Calculated properties

LDA predicts that polar o-HfO2 co-doped on the cation sublattice with Sr (6.25%) and W (6.25%) (cell and ions relaxed to zero stress, single Hf28Sr2W2O64 SQS cell) (remark: not checked against measurements) has a Hill bulk modulus of 219 GPa and a Hill shear modulus of 107 GPa.